DFT results

PET-MAD-S 1.6 (machine-learned potential) run on Mg2TeSe [P-4m2, tetragonal] finished: volume = 30 Å³/atom